Computed values

optB88-vdW predicts that Al<sub>3</sub>Rh<sub>2</sub>IrRu<sub>3</sub>Ti<sub>3</sub> in Imm2, orthorhombic (remark: doubtful: it includes the strain energy of another functional's geometry) has an alloy formation enthalpy from the F-43m parent compounds TiRuRhAl and TiRuIrAl of 0.466 meV/atom.